Simulation summary

O vacancy (V_O) in an MIM stack of amorphous HfO2 with TiN(001) electrodes, 5.2 more O atoms/nm², 2.1 Å from the outermost electrode layer at interface 2, site with 2 Hf + 1 Ti nearest neighbours, areal density 8.6×10¹³ cm⁻² | HSE06 (remark: one site in one model; includes another atom's leaving its site; includes a wider rearrangement of the stack; not checked against measurements) | ΔEf at the gate-electrode Fermi level, O2 molecules as reference: 4.49 eV | energy change for transferring the O from this site into the electrode in place of an inner N, which shifts towards or into the interface (negative when favourable): 5.16 eV | ΔE_seg of O from this site to the nearer interface (negative = favourable): 3.00 eV